First-principles data

optB88-vdW//rev-vdW-DF2 predicts that the reaction Ru(acac)2(CO)2* → Ru(CH3C(O)CHC(CH2)O)(acac)(CO)2* + H* on Ru(0001) precovered with 1.9 acac per nm² (1.59 nm² cell, acac: acetylacetonate) (remark: the same calculation in rev-vdW-DF2 missed its lab check on clean surfaces' barriers) has a transition-state energy relative to the adsorbed reactant of 0.28 eV and a TS energy shift, covered minus clean surface, gas-referenced of 0.61 eV.